DFT results

LaCmS₃ [Pnma, orthorhombic] by r²SCAN → Cm–S nearest-neighbor distance 2.80 Å, shortest La–S bond length 2.87 Å